compound; case; method; remark; result
bare amorphous Al2O3; recoil ejection of O from the surface, kick along the outward normal to the O atom, which has 2 O-Al bonds to the surface and is outermost, 1.11 nm² cell at 0 K; r²SCAN molecular dynamics; "not checked against measurements; a learned potential made the glass"; "outward kinetic energy left to the O once it has escaped (estimated after a recoil of 11.21 eV) 0.32 eV; outward kinetic energy left to the O once it has escaped (estimated after a recoil of 11.58 eV) 1.01 eV; outward kinetic energy left to the O once it has escaped (estimated after a recoil of 12.33 eV) 2.19 eV"
rutile-phase SnO2(110), bare; recoil ejection of O from the surface, O recoil at polar 25° from the outward normal, random open azimuth, O outermost with 2 bonds to surface Sn atoms, 1.29 nm² slab cell, 0 K; r²SCAN molecular dynamics; not checked against measurements; "outward kinetic energy left to the O once it has escaped (estimated after a recoil of 6.564 eV) 0.16 eV; outward kinetic energy left to the O once it has escaped (estimated after a recoil of 7.056 eV) 0.54 eV"
initially bare MgO(100), then modified (O replaced by 2 F: 11.4 per nm²); recoil ejection of O from the surface, kick along the outward normal to the O atom, which has 4 O-Mg bonds to the surface and lies 2.09 Å below the highest atom, 1.41 nm² cell at 0 K; r²SCAN molecular dynamics; not checked against measurements; outward kinetic energy left to the O once it has escaped (estimated after a recoil of 13.98 eV) 0.23 eV